Mg3ZnS4 in P4/mmm (at 6 GPa) was studied in AM05 (remark: doubtful: it includes the strain energy of another functional's geometry), where its ΔH relative to R-3m equals -0.22 meV/atom.
Within rSCAN, HfTiSe4 in Cmmm (at 6 GPa) (remark: doubtful: it includes the strain energy of another functional's geometry) is found to have a ΔH relative to R-3m of -157.1 meV/atom.